Calculated properties

Li3NiCoMnO6 [C2] was studied in RPBE (remark: the highest of several in any direction), where its zone-center LO phonon frequency equals 600 cm^-1. rutile TiO₂ [P4₂/mnm, no. 136] was studied in vdW-DF-cx, where its calculated minimum direct band gap equals 1.86 eV. In the lab, it shows a smallest direct gap of 3.2 eV (rutile).